Calculated properties

According to the learned potential PET-OMATPES, Cs2CuO2 [Immm] has an energy above the crystal of the lowest-lying other structure found after optimizing both solely with an ML potential of 37 meV/atom.

At the the learned potential PET-MAD level, CaTa<sub>2</sub>O<sub>6</sub> [#26] shows an energy above the crystal of the lowest-lying other structure found after optimizing both solely with an ML potential of 11 meV/atom.